Computed values

[TASK] Al4GaInP6 (P3m1), neutral indium-on-phosphorus antisite (InP) (site 5 of 6), 36-atom supercell (remark: doubtful): total magnetization of the cell = 2 Bohr magnetons
[r2SCAN] Ni2TbSi2 (I4/mmm): magnetic moment = 1.25 μB per atom
[PBEsol] ZnY3 (P4/mmm), cadmium atom occupying a zinc lattice site (CdZn), 1 of 8 replaced: mean density of states in a window of roughly ±0.4 eV centred on E_F = 1.250 states/eV per atom
[r²SCAN+rVV10] perovskite calcium metaplumbate, (100) surface plane, film 11.8 angstroms in thickness: IP = 6.51 eV
[optB86b-vdW] ZrPtGe (Pnma) (remark: doubtful: it includes the strain energy of another functional's geometry): enthalpy of formation = -1.02 eV atom⁻¹
[r2SCAN] AlScY2N4 (C2/m), strontium atom occupying an yttrium lattice site (SrY), 1 of 8 replaced: theoretical max. energy gap near E_F = 1.025 eV, theoretical electronic gap between occupied and empty levels = 0.000 eV
[HSE06] Ni2Pd3Fe3Mn2 (P4mm) (remark: not the ground state): theoretical band gap = 0.00 eV
[r²SCAN+rVV10] TiBr2I (Cmcm), tin atom occupying a titanium lattice site (SnTi), 1 of 8 replaced (remark: doubtful: it includes the strain energy of another functional's geometry): ΔE_sub = 2.21 eV
[HSEsol] SnSi2Ge3 (Pmm2), neutral germanium-on-tin antisite (GeSn) (site 1 of 2), 24-atom supercell: theoretical max. energy gap near E_F = 0.488 eV, theoretical electronic gap between occupied and empty levels = 0.488 eV
[LDA] CoBaSi2 (Pmmn): theoretical band gap = 0.00 eV
[PET-OMat-S (machine-learned potential)] Au3Mn (I4/mmm): enthalpy of formation = -0.10 eV atom⁻¹
[PBEsol] PdCuIr2 (F222): mean density of states in a window of roughly ±0.4 eV centred on E_F = 0.897 states/eV per atom, Voigt–Reuss–Hill shear modulus = 115.8 GPa, modulus of elasticity (Hill average) = 306.2 GPa, ν_H = 0.322, longitudinal sound velocity v_l (polycrystalline) = 5.083 km s⁻¹, aggregate shear-wave velocity V_S = 2.608 km s⁻¹
[rSCAN] silicon diselenide (P-4m2), freestanding sheet, 2-layer: m_e* = 0.25 mₑ
[PBEsol] MgMnSe2O8 (I-4m2): theoretical max. energy gap near E_F = 0.693 eV, theoretical electronic gap between occupied and empty levels = 0.693 eV
[r2SCAN] AlRhIrMg (F-43m), (110) surface plane, film 6.4 angstroms in thickness: WF = 4.52 eV
[HSE06@PBE] pyrite-type ZnSe2 (Pa-3): theoretical band gap = 1.61 eV